DFT results

| Compound | Symmetry | Theory | Remark | Net magnetic moment [μB per atom] |
|---|---|---|---|---|
| C2 N7 Nb1 Ta2 Zr6 | P63mc | r2SCAN | - | 0.00 |
| LaThCo4B4 | P4/mmm | r2SCAN | - | 0.00 |
| ZrVTe4 | I4/mmm | r2SCAN+rVV10 | the magnetic order is undecided | 0.05 |
| GaNb3N6 | R3 | r2SCAN | - | 0.00 |
| InTaN | P-3 | r2SCAN | - | 0.00 |
| B1 Mg1 Ti3 | Pm-3m | r2SCAN | - | 0.00 |
| Mo2 O7 Si2 | C2/m | r2SCAN+U | - | 0.00 |
| Ba1 Ni4 O8 | R-3m | r2SCAN+U | - | 0.00 |
| wurtzite GeSi | - | r2SCAN+rVV10 | - | 0.00 |
| Ba1 Cu1 Ga1 P2 | P21/c | HSE06 | - | 0.00 |
| Bi2 Sb1 Te6 Y1 | R3m | r2SCAN+rVV10 | - | 0.00 |
| Y2CuHfO6 | Ibca | r2SCAN | - | 0.00 |
| F7 Si1 V1 | P-1 | r2SCAN+U+rVV10 | the magnetic order is undecided | 0.22 |
| F3 Fe1 | Pmma | r2SCAN+U | - | 0.00 |
| Al1 C4 V4 | I4/m | PBEsol | - | 0.00 |
| Al3 N1 O3 | R-3m | r2SCAN | - | 0.00 |
| Cs4Cu5In2HfF24 | P-1 | r2SCAN+U | - | 0.03 |
| Bi5 La1 O9 | Cm | r2SCAN+rVV10 | - | 0.00 |
| Na1 P1 Sr1 | P4/nmm | r2SCAN | - | 0.00 |
| Cu2 Mo2 Te5 | P3 | r2SCAN+rVV10 | - | 0.00 |
| Hf3 N1 | P21/m | r2SCAN | - | 0.00 |
| Li4Si3(BF4)4F12 | I-43m | r2SCAN | - | 0.00 |
| NiSn2Te3 | Cm | r2SCAN+rVV10 | - | 0.00 |
| Ge1 Nb7 | P4/nmm | r2SCAN | - | 0.00 |